We ran r2SCAN ΔSCF on a Ga atom (with a share of the trapped electrons; neighbours O at 1.81, 1.84 and 1.87 Å; nearest metal In at 2.65 Å; 2.96 Å from the defect) at interstitial H (charge -1; as a hydroxyl; nearest metals Zn at 2.5 Å, Zn at 2.7 Å, Zn at 2.8 Å, Zn at 2.8 Å and Ga at 3.0 Å) in amorphous indium gallium zinc oxide with an atomic ratio of In:Ga:Zn = 1:1:4 (remark: not checked against measurements; a learned potential made the glass; metals trap two of the electrons, and in HSE06 such forms are almost never as stable as charge +1; without the cell's charged background, about 0.2 eV higher per unit of positive charge) and found that its XPS chemical shift ΔEb of the Ga 2p level relative to its mean in the defect-free film is 0.00 eV.
We ran HSE06 ΔSCF on r2SCAN geometries on a Ga atom (neighbours O at 1.80, 1.89 and 1.90 Å; H at 1.60 Å; nearest metal Zn at 3.05 Å; 1.6 Å from the defect) at an O vacancy holding one H (charge -1; as H on metal; the missing O was bonded to 3 In and 1 Ga; nearest metals In at 2.0 Å, Ga at 2.1 Å, In at 2.2 Å, In at 2.2 Å and Zn at 3.3 Å) in amorphous indium gallium zinc oxide with an atomic ratio of In:Ga:Zn = 3:1:2 (remark: not checked against measurements; a learned potential made the glass; it may ionize in a larger cell; metals trap two of the electrons, and in HSE06 such forms are almost never as stable as charge +1; without the cell's charged background, about 0.2 eV higher per unit of positive charge) and found that its XPS chemical shift ΔEb of the Ga 2p level relative to its mean in the defect-free film is -0.20 eV.
When a Sb substitutional on Ga in zinc-blende gallium(III) phosphide in F-43m, No. 216 (charge 0, atom: Ga with 4 P at 2.36 to 2.39 Å, 4.1 Å from the defect) is calculated with HSE06 ΔSCF on r2SCAN geometries (remark: such values missed their lab check, which had only other elements; one k-point can split like atoms by about 0.3 eV), the Ga 2p core-level binding energy shift from the defect-free crystal is 0.12 eV.
We ran LAK ΔSCF on r2SCAN geometries on a Ga atom (with a share of the trapped electrons; neighbours O at 1.88 and 1.90 Å; H at 1.79 Å; nearest metal Zn at 2.32 Å; 1.4 Å from the defect) at an O vacancy holding one H (charge -1; as H on metal; the missing O was bonded to 2 Ga and 1 Zn; nearest metals Ga at 1.4 Å, Zn at 1.8 Å, Ga at 2.2 Å, Ga at 3.1 Å and Ga at 3.2 Å) in amorphous Ga-Zn oxide (Ga:Zn = 2:1) (remark: not checked against measurements; a learned potential made the glass; metals trap two of the electrons; without the cell's charged background, about 0.2 eV higher per unit of positive charge) and found that its XPS chemical shift ΔEb of the Ga 2p level relative to its mean in the defect-free film is -0.19 eV.
We ran HSE06 ΔSCF on a Ga atom (bonded to 3 N at 1.91 to 1.93 Å and 1 Cl at 2.46 Å; bonded to the added Cl; 0.8 Å into the GaN from the interface at the Ga face (0001) of GaN) at a Ga dangling bond (backed by three N) with added Cl (charge 0; 0.1 Å into the amorphous SiO2 from the interface at the Ga face (0001) of GaN) in a stack of SiO2/GaN structure with polar interfaces (remark: atoms' shifts narrowly missed their lab check; one small model of the interface) and found that its Ga 2p core-level shift (CLS) referenced to the same atom in the defect-free cell is 1.29 eV.
We ran r2SCAN ΔSCF on HSE06 geometries on a Ga atom (bonded to 3 N at 1.94 Å; 2.0 Å from the defect's centre; 6.1 Å into the Al0.25Ga0.75N from the interface at the N face (000-1) of GaN) at an N vacancy (charge +1; 6.1 Å into the Al0.25Ga0.75N from the interface at the Ga face (0001) of GaN) in a stack of epitaxial Al0.25Ga0.75N constrained to the in-plane lattice of its GaN(0001) substrate (remark: atoms' shifts narrowly missed their lab check; one small model of the interface; the alloy is an ordered stand-in) and found that its Ga 2p core-level shift (CLS) referenced to the same atom in the defect-free cell is 0.49 eV.
We ran HSE06 ΔSCF on r2SCAN geometries on a Ga atom (neighbours O at 1.83, 1.83, 1.85 and 1.89 Å; nearest metal Zn at 2.96 Å) in amorphous indium gallium zinc oxide with an atomic ratio of In:Ga:Zn = 1:4:1 (defect-free, quenched sample 4) (remark: not checked against measurements; a learned potential made the glass) and found that its XPS chemical shift ΔEb of the Ga 2p level relative to its mean in the defect-free film is -0.37 eV.
When a Ga atom (with a share of the trapped electrons; neighbours O at 1.91, 1.95 and 2.01 Å; nearest metal Ga at 2.45 Å; 1.63 Å from the defect) at an O vacancy with one H 2.5 Å away (charge -1; as H on metal; the missing O was bonded to 3 Ga; the metals nearest to the vacant site are Ga at 1.1 Å, Ga at 1.6 Å, Ga at 2.5 Å, Ga at 3.1 Å and Ga at 3.4 Å) in amorphous-phase Ga2O3 is calculated with HSE06 ΔSCF on r2SCAN geometries (remark: not checked against measurements; a learned potential made the glass; metals trap two of the electrons; without the cell's charged background, about 0.2 eV higher per unit of positive charge), the XPS chemical shift ΔEb of the Ga 2p level relative to its mean in the defect-free film is -0.07 eV.
We ran LAK ΔSCF on r2SCAN geometries on a Ga atom (with a share of the trapped electrons; neighbours O at 1.89, 1.90 and 1.93 Å; nearest metal Zn at 2.53 Å; 1.65 Å from the defect) at an O vacancy (charge 0; the missing O was bonded to 1 In, 1 Ga and 1 Zn; nearest metals Zn at 1.5 Å, Ga at 1.7 Å, In at 2.5 Å, In at 3.1 Å and Ga at 3.4 Å) in amorphous indium gallium zinc oxide with an atomic ratio of In:Ga:Zn = 3:2:1 (remark: not checked against measurements; a learned potential made the glass) and found that its XPS chemical shift ΔEb of the Ga 2p level relative to its mean in the defect-free film is -0.53 eV.
When a Ga atom (bonded to 4 O at 1.80 to 1.90 Å; 2.4 Å from the defect's centre; 6.8 Å into the amorphous InGaZnO4 from the interface) at an O vacancy with added 2 H (charge +4; 5.5 Å into the amorphous InGaZnO4 from the interface) in a stack of amorphous HfO2 on amorphous InGaZnO4 is calculated with HSE06 ΔSCF (remark: atoms' shifts narrowly missed their lab check; one small model of the interface; includes a wider rearrangement of the stack; atoms move off their sites; the passivant doesn't stay bonded at the defect), the Ga 2p core-level shift (CLS) referenced to the same atom in the defect-free cell is 0.98 eV.
We ran r2SCAN ΔSCF on a Ga atom (with a share of the trapped electrons; neighbours O at 1.85, 1.97 and 2.00 Å; nearest metal Zn at 2.40 Å; 1.68 Å from the defect) at an O vacancy (charge 0; the missing O was bonded to 2 Ga and 1 Zn; nearest metals Zn at 1.4 Å, Ga at 1.7 Å, Ga at 3.0 Å, Ga at 3.1 Å and Ga at 3.4 Å) in amorphous Ga-Zn oxide (Ga:Zn = 1:1) (remark: not checked against measurements; a learned potential made the glass) and found that its XPS chemical shift ΔEb of the Ga 2p level relative to its mean in the defect-free film is -0.74 eV.
When the metal atom (of those within 4 Å) whose 1s level changes most at interstitial H (charge +1) in amorphous indium gallium zinc oxide with an atomic ratio of In:Ga:Zn = 1:2:1 is calculated with r2SCAN ΔSCF (remark: not checked against measurements; a learned potential made the glass; without the cell's charged background, about 0.2 eV higher per unit of positive charge; some sites include a lasting rearrangement of the glass), the avg. ΔBE(Ga 2p) (9 Ga sites, vs. mean Ga BE of the defect-free film) is 0.19 eV, the lowest shift in Ga 2p core-electron binding energy (ΔCEBE) among 9 gallium sites, measured from the gallium mean in the defect-free film is -0.23 eV, the highest gallium 2p binding-energy shift among the 9 sites occupied by gallium, with that element's mean in the defect-free film taken as zero is 0.84 eV, the site-averaged Ga 2p CLS in 4-fold oxygen coordination (5 sites, site BE minus mean Ga BE in the defect-free film) is 0.18 eV, the site-averaged Ga 2p CLS in 5-fold oxygen coordination (4 sites, site BE minus mean Ga BE in the defect-free film) is 0.20 eV and the avg. ΔBE(In 3d) (10 In sites, vs. mean In BE of the defect-free film) is 0.45 eV.
We ran LAK ΔSCF on r2SCAN geometries on a Ga atom (with a share of the trapped electrons; neighbours O at 1.80, 1.92 and 2.10 Å; nearest metal Ga at 2.45 Å; 1.82 Å from the defect) at an O vacancy holding one H (charge -1; as H on metal; the missing O was bonded to 1 In and 2 Ga; nearest metals Ga at 1.3 Å, Ga at 1.8 Å, In at 2.4 Å, Ga at 3.1 Å and Ga at 3.6 Å) in indium gallium oxide (amorphous, 1 In per 5 Ga) (remark: not checked against measurements; a learned potential made the glass; the structure isn't a minimum in HSE06; it may ionize in a larger cell; metals trap two of the electrons, and in HSE06 such forms are almost never as stable as charge +1; without the cell's charged background, about 0.2 eV higher per unit of positive charge) and found that its XPS chemical shift ΔEb of the Ga 2p level relative to its mean in the defect-free film is -1.52 eV.
When a Ga atom (neighbours O at 1.82, 1.83, 1.84 and 1.93 Å; nearest metal Ga at 3.05 Å; 2.35 Å from the defect) at an O vacancy (charge +2; the missing O was bonded to 2 Ga and 1 Zn; nearest metals Ga at 1.6 Å, Ga at 2.4 Å, Zn at 2.8 Å, Ga at 3.4 Å and Ga at 3.6 Å) in amorphous Ga-Zn oxide (Ga:Zn = 5:1) is calculated with HSE06 ΔSCF on r2SCAN geometries (remark: not checked against measurements; a learned potential made the glass; without the cell's charged background, about 0.2 eV higher per unit of positive charge), the XPS chemical shift ΔEb of the Ga 2p level relative to its mean in the defect-free film is 0.27 eV.
When an As vacancy neighboring a Ga-on-As antisite in zinc-blende gallium(III) arsenide in F-43m, No. 216 (charge -1, atom: Ga with 4 Ga at 2.34 to 2.42 Å, part of the defect) is calculated with r2SCAN ΔSCF (remark: such values missed their lab check, which had only other elements; one k-point can split like atoms by about 0.3 eV), the Ga 2p core-level binding energy shift from the defect-free crystal is -1.80 eV, the Ga 2p initial-state CLS vs. defect-free bulk is -1.41 eV and the final-state relaxation contribution to the Ga 2p BE shift from the perfect-lattice value is -0.39 eV.
When a Ga atom (neighbours O at 1.83, 1.83, 1.90 and 1.92 Å; nearest metal In at 3.22 Å; 2.23 Å from the defect) at interstitial H (charge +1; as a hydroxyl; nearest metals Ga at 2.2 Å, Ga at 2.5 Å, In at 2.7 Å, In at 2.8 Å and Ga at 2.8 Å) in indium gallium oxide (amorphous, 2 In per 1 Ga) is calculated with HSE06 ΔSCF on r2SCAN geometries (remark: not checked against measurements; a learned potential made the glass; without the cell's charged background, about 0.2 eV higher per unit of positive charge), the XPS chemical shift ΔEb of the Ga 2p level relative to its mean in the defect-free film is 0.27 eV.
We ran PBEsol ΔSCF on HSE06 geometries on a Ga atom (bonded to 1 H at 1.83 Å and 4 N at 1.96 to 2.02 Å; bonded to the added H; 4.2 Å into the GaN from the interface at the N face (000-1) of GaN) at interstitial H (charge -1; 4.9 Å into the GaN from the interface at the N face (000-1) of GaN) in a stack of Al2SiO5 film on the GaN(0001) substrate (remark: atoms' shifts narrowly missed their lab check; one small model of the interface) and found that its Ga 2p CLS vs. the mean BE in the defect-free GaN interior is -0.62 eV, its Ga 2p ΔBE (initial-state part, ref. mean BE inside GaN without the defect) is -0.63 eV and its screening contribution to the Ga 2p core-level shift, referenced to the average inside the GaN without the defect is 0.01 eV.
We ran r2SCAN ΔSCF on HSE06 geometries on a Ga atom (bonded to 4 O at 1.81 to 1.96 Å; 2.9 Å from the defect's centre; 0.1 Å into the amorphous InGaZn4O7 from the interface) at an O vacancy with added F (charge +1; 0.3 Å into the amorphous Al2O3 from the interface) in a stack of Al2O3 on InGaZn4O7 (both amorphous) (remark: atoms' shifts narrowly missed their lab check; one small model of the interface) and found that its Ga 2p core-level shift (CLS) referenced to the same atom in the defect-free cell is 0.46 eV.
When a Ga atom (neighbours O at 1.78, 1.82, 1.86 and 1.87 Å; nearest metal In at 3.04 Å) in indium gallium oxide (amorphous, 1 In per 2 Ga) (defect-free, quenched sample 8) is calculated with LAK ΔSCF on r2SCAN geometries (remark: not checked against measurements; a learned potential made the glass), the XPS chemical shift ΔEb of the Ga 2p level relative to its mean in the defect-free film is -0.47 eV.
When a Ga atom (with a share of the trapped electrons; neighbours O at 1.89, 1.90 and 1.91 Å; nearest metal Zn at 2.59 Å; 1.6 Å from the defect) at an O vacancy with one H 2.5 Å away (charge -1; as H on metal; the missing O was bonded to 1 Ga and 3 Zn; the metals nearest to the vacant site are Ga at 1.6 Å, Zn at 1.6 Å, Zn at 1.7 Å, Zn at 2.5 Å and Ga at 3.2 Å) in amorphous Ga-Zn oxide (Ga:Zn = 1:5) is calculated with r2SCAN ΔSCF (remark: not checked against measurements; a learned potential made the glass; metals trap two of the electrons, and in HSE06 such forms are almost never as stable as charge +1; without the cell's charged background, about 0.2 eV higher per unit of positive charge), the XPS chemical shift ΔEb of the Ga 2p level relative to its mean in the defect-free film is -0.14 eV.
We ran PBEsol ΔSCF on HSE06 geometries on a Ga atom (bonded to 3 N at 1.92 to 2.01 Å and 1 O at 2.06 Å; 1.6 Å from the defect's centre; 0.7 Å into the Al0.25Ga0.75N from the interface at the metal face (0001) of Al0.25Ga0.75N) at a Ga dangling bond (backed by three N) with added F (charge 0; at the interface at the metal face (0001) of Al0.25Ga0.75N) in a stack of SiO2/Al0.25Ga0.75N structure with polar interfaces (remark: atoms' shifts narrowly missed their lab check; one small model of the interface; the passivant doesn't stay bonded at the defect; the defect has rebonded away from its first site) and found that its Ga 2p CLS vs. the mean BE in the defect-free Al0.25Ga0.75N interior is 0.61 eV, its Ga 2p ΔBE (initial-state part, ref. mean BE inside Al0.25Ga0.75N without the defect) is 0.37 eV and its screening contribution to the Ga 2p core-level shift, referenced to the average inside the Al0.25Ga0.75N without the defect is 0.24 eV.